[LAK on r2SCAN geometries] amorphous InGaZnO₄ cooled from the melt at 3 K/ps, In atom (bonded to 5 O; 3.88 Å from the defect) at an O vacancy holding one H (charge +1; as H on metal; the missing O was bonded to 1 In, 1 Ga and 2 Zn; nearest metals Zn at 1.7 Å, Zn at 1.8 Å, Ga at 2.1 Å, In at 3.0 Å and Zn at 3.2 Å) (remark: such values missed their lab check, which had only other elements; a learned potential made the glass; includes a lasting rearrangement of the glass): quadrupole coupling C_Q of ¹¹⁵In = 92 MHz